DFT results

Task: estimate the r²SCAN result for Mg₂AlSbO₆ (R3, No. 146).
Answer: shear modulus G 115 GPa, Young's modulus 288 GPa, ν 0.25, ρ 4.87 g/cm^3, bulk modulus (K) 194 GPa and universal anisotropy factor AU 0.11

Task: estimate the r²SCAN result for PdAgZnIn (F-43m, No. 216).
Answer: K0 119 GPa

Q: What does r²SCAN give for HgBeSe₂ (I-42d, No. 122)?
A: The number of electrons in occupied 5d states per Hg atom is 10, the centre of gravity of the occupied Hg 5d states with respect to the top of the valence band is -6.46 eV, the number of electrons in occupied 4p states per Se atom is 4.6 and the centre of gravity of the occupied Se 4p states with respect to the top of the valence band is -2.56 eV.

Q: What does r²SCAN+U+rVV10 shifted to the HSE06 gap give for Fr2AgMoCl6 (Fm-3m)?
A: The lowest photon energy with direct absorption coefficient α_dir ≥ 10 μm⁻¹ is 3.71 eV, the direct contribution to the absorption coefficient at 589 nm is 0.00 per μm and the η_max of an ideal 0.5 μm thick solar cell (direct transitions only) is 1.1 %.